DFT results

*CH3Br → *CH3 + *Br over W(110) by optB88-vdW//rev-vdW-DF2 (remark: not checked against measurements) → reaction energy with each species adsorbed separately -2.27 eV